We ran vdW-DF2 on lead on the antimony site in a sheet of CoSb₂O₃Br₂ (25% Pb substitution) (remark: not the ground state; doubtful) and found that its work function is 6.06 eV.
We ran hybrid DFT (HSE06) on the (110) surface of TaNb9 (P4/mmm) (4.6 Å film) and found that its work function is 4.48 eV.
We ran DFT (r2SCAN) on the (11-20) surface of Sc4PdZnGa2 (R-3m) (9.3 Å film) and found that its work function is 3.73 eV.
When rhombohedral Ta₃In₂Se₆(101̄1) (#155) (15.1 Å thick film) is calculated with hybrid DFT (HSE06), the work function is 4.06 eV.